orthorhombic Ho3GaS6 (Cmc21) was studied in DFT-r2SCAN (remark: 4f moments left out), where its magnetization M equals 0.00 μB/atom.